Simulation summary

Within r²SCAN+SOC, tetragonal ordered Sr$_{0.5}$Ca$_{0.5}$O (P4/mmm, No. 123) is found to have a V/N of 15.7 Å^3/atom.
Pt2ZnCu5 (I4/mmm) was studied in PBEsol, where its calculated band gap equals 0.00 eV.